compound  case  functional  remark  harmonic frequency ω [cm⁻¹]
amorphous SiO2 with a surface OH density of 4.1 nm⁻²  band of the bend of OH bonded to Si (the 2nd highest in wavenumber of 3 such; one mode per cell) at the reacting site before the step O-H* + SiMe3(OMe) → O-SiMe2(OMe)* + CH4, slab model with a cell area of 1.5 nm²  DFT (PBEsol)  such values missed their lab check in r2SCAN+rVV10; one small patch, and a learned potential made the glass  908